formula & symmetry & case & theory & remark & result & measured \\
\hline
HfZrNbN3 & Imm2 & under uniaxial strain of +2% in the [100] direction & LAK & - & mean density of states in a window of roughly ±0.2 eV centred on E_F 0.301 states/eV per atom & - \\
Fe2Pt3Ni3 & P4mm & - & EAM (force field) & - & volume per atom 12.2 Å³/atom & - \\
cubic BaSnO3 & Pm-3m & - & HSE06@PBE & - & calculated electronic band gap 2.54 eV & band gap 3.1 eV (perovskite) \\
WC-type MoN & P-6m2 & - & PBE+D2 & - & heat of formation -0.45 eV per atom & MoN (phase not stated): formation enthalpy -0.369 eV/atom \\
perovskite CsCdF3 & - & -2.4% biaxial strain parallel to (001) & DFT-PBEsol & - & calculated density 5.841 g/cm3; mean NN distance 2.375 Å; shortest Cd nearest-neighbour distance 2.175 Å; maximum distance from Cd to its first-shell neighbors 2.270 Å; perpendicular strain ε_⊥ along the (001) normal 1.862 % & unstrained CsCdF3 (perovskite (cubic), Pm-3m): density 5.639 g/cm³ (298 K, X-ray) \\
NbWReS6 & - & 2D form & DFT-PBEsol & - & conduction band minimum below the vacuum level 4.33 eV & - \\
In2GaAlS6 & Cm & +3% biaxial strain in the (010) plane, other dimensions held & HSE06@PBE & - & calculated min. direct gap 2.382 eV & - \\
GaAlO3 & R32 & +1.5% biaxial strain in the (0001) plane & DFT-PBEsol & - & static dielectric constant κ 13.6 & - \\
Cr2HF & P-4m2 & - & DFT-PBEsol & not the ground state & mean density of states in a window of roughly ±0.2 eV centred on E_F 1.250 states/eV per atom; mean Fermi velocity ⟨v_F⟩ 1.442 10⁵ m/s; DOS spin polarization near E_F 68.36 %; highest spin moment of any atom 1.928 Bohr magnetons & - \\
h-BN & P63/mmc & +0.8% uniaxial strain along [1-100] & rev-vdW-DF2 & doubtful & direction-averaged hole mass m_h (harmonic mean) 0.967 m0 & - \\
GaB7N4As4 & Pmm2 & - & DFT (LDA) & doubtful: it includes the strain energy of another functional's geometry & heat of formation -0.16 eV per atom & - \\
W3MoO8 & P-6m2 & - & rVV10 & doubtful: the gap is so narrow that the bands may be inverted & average electron effective mass 0.68 m0 & - \\
cubic HgF2 & - & - & PBE0@PBE & - & calculated electronic band gap 3.75 eV & - \\
hcp Li & P63/mmc & +2% uniaxial strain along [11-20], other dimensions held & optB88-vdW & - & lowest optical-branch frequency at the BZ center (negative for an imaginary mode) 129.3 1/cm & - \\
In2O3 & R-3 & - & DFT-PBEsol & - & bulk modulus B 131 GPa & In2O3 (cubic, Ia-3): bulk modulus 194.24 GPa \\
TiSiC2 & P3m1 & +1.5% biaxial strain parallel to (0001) & DFT-PBEsol & - & direction-averaged hole mass m_h (harmonic mean) 0.345 m0; strain energy 4.365 meV/atom; average in-plane stress (tensile positive) 4.052 GPa & - \\
HfSSe & C2/m & applied [010]–[100] shear of +2.4% & rev-vdW-DF2 & without LO-TO splitting & ω_max(Γ) 306 1/cm & - \\
Si4GeC3 & P-43m & +1% biaxial strain in the (001) plane & DFT-PBE & - & calculated electronic band gap 0.00 eV & - \\
Pt3Ag & Pm-3m & constrained to the Pt3Zn lattice & PET-MAD-S 1.6 (machine-learned potential) & - & G_H 66.86 GPa; polycrystalline Young's modulus (Hill) 184.3 GPa; elastic tensor component C11 308.1 GPa; elastic tensor component C12 223.6 GPa; elastic tensor component C44 90.96 GPa; Hill-averaged Poisson ratio 0.378 & - \\
Cd3ZnTe4 & P-43m & - & DFT-PBEsol & - & calculated density 5.822 g/cm3; mean NN distance 2.708 Å; lattice constant a 6.386 Å; average of the 4 shortest interatomic distances from the Te site 2.767 Å & - \\
Pd3In2Bi2 & C2/m & constrained to the Ni3In2Bi2 lattice & DFT-r2SCAN & - & mean NN distance 2.668 Å; mean first-shell distance ⟨R⟩ for the Pd site 2.744 Å & - \\
InGaAlP3 & P3m1 & -1% biaxial strain parallel to (10-10) & DFT-PBE & - & strain energy 1.939 meV/atom; average in-plane stress (tensile positive) -1.490 GPa & - \\
FeMo2 & P-3m1 & P-3m1 site ordering, fraction of unlike pairs = 42% & DFT-PBE & doubtful: it includes the strain energy of another functional's geometry & heat of formation 0.13 eV per atom & - \\
MgCdZn3O5 & R3m & +3% biaxial strain in the (10-10) plane & DFT-PBE & - & lattice constant a 3.272 Å; c lattice constant 42.59 Å; calculated density 5.062 g/cm3; mean NN distance 2.035 Å; shortest Cd nearest-neighbour distance 2.197 Å; maximum distance from Cd to its first-shell neighbors 2.270 Å & - \\
Sb4S3SeTe2 & - & 2D form, uniaxially strained by +4% along a shortest lattice vector & PET-OMat-S (machine-learned potential) & - & strain energy 7.483 meV/atom; uniaxial stress (tension positive) 2.003 N/m & - \\
TaVNb2S10 & Cm & - & DFT-PBEsol & - & calculated electronic band gap 0.00 eV & - \\
BaCO3 & R32 & - & SCAN & doubtful: it includes the strain energy of another functional's geometry & heat of formation -2.41 eV per atom & BaCO3 (witherite, Pnma): formation enthalpy -1213 kJ/mol (298 K) \\
MnZnOS & P3m1 & - & DFT-PBE & - & lattice constant a 3.648 Å; c lattice constant 5.817 Å; calculated density 4.169 g/cm3; mean NN distance 2.114 Å; shortest Mn nearest-neighbour distance 2.155 Å; maximum distance from Mn to its first-shell neighbors 2.155 Å & - \\
WS2 & - & 2D form, +3% equibiaxial in-plane strain & DFT-r2SCAN & without LO-TO splitting & ω_max(Γ) 420 1/cm & - \\
Cu3Zn2Al5 & Cm & - & DFT-r2SCAN & - & mean density of states in a window of roughly ±0.2 eV centred on E_F 0.234 states/eV per atom & - \\
BiSc2F9 & Cmmm & on the lattice of YSc2F9 & DFT-PBEsol & - & mean NN distance 2.007 Å; average of the 6 shortest interatomic distances from the Bi site 2.179 Å & - \\
Si3C & R3m & under uniaxial strain of -3% in the [0001] direction & DFT-PBEsol & - & mean density of states in a window of roughly ±0.2 eV centred on E_F 0.198 states/eV per atom; mean Fermi velocity ⟨v_F⟩ 7.081 10⁵ m/s & - \\